Computed values

metallic rhodium (Fm-3m, cubic), substitutional beryllium impurity by RPBE on r²SCAN geometries (remark: not checked against measurements) => dissolution energy of Be, referenced to bulk Be -0.39 eV
hydroxylated anatase TiO2(001), with 4.7 terminal OH per nm², surface O atom (bonded to 2 Ti, and to Hf of the adsorbate; 0.9 Å below the adsorbate-free surface's top heavy atom) beside intact adsorbed HfI4, coverage 0.78 per nm² by HSE06 ΔSCF on r²SCAN+rVV10 geometries (remark: its lab check passed, but had no case like this; the real surface's full reconstruction is left out) => binding energy Eb of the oxygen 1s level with respect to the vacuum level of the surface without adsorbates (calibrated to one measured line) 535.98 eV, O 1s BE shift from the substrate signal 0.22 eV
Hf–O cleavage reaction HfF3–OSi(OH)3 + H2O2 in water (hafnium silicate cluster model, O–O bond unbroken), pathway with the entering group first bound to the metal, at 1 M etchant with 3 more explicit waters by PBE0-D3(BJ)/SMD//B3LYP-D4 (remark: this method missed its lab check; the change with temperature is unreliable; B3LYP-D4 and ωB97M-V disagree, so the saddle may be misplaced; the metal has fewer neighbors than in many solids, so may react far more easily than its film; the metal may hold too few waters; ωB97M-V's barriers on metals are below measured ones; forms with a further bridge, which can be much lower, were left out) => log₁₀(k_TST/s⁻¹) per bond (80 °C, [etchant] = 1 M) 5.8
aqueous-phase scission of the aluminum–nitrogen bond in Al(OH)2(H2O)-NHAl(OH)2(H2O) (a molecular model for AlN) by H3PO4, pathway with the entering group first bound to the metal, at 1 M etchant with 3 more explicit waters by r²SCAN-D4/SMD//B3LYP-D4 (remark: this method missed its lab check; the metal has fewer neighbors than in many solids, so may react far more easily than its film; the metal may hold too few waters; ωB97M-V's barriers on metals are below measured ones; forms with a further bridge, which can be much lower, were left out) => log₁₀(k_TST/s⁻¹) per bond (25 °C, [etchant] = 1 M) 3.4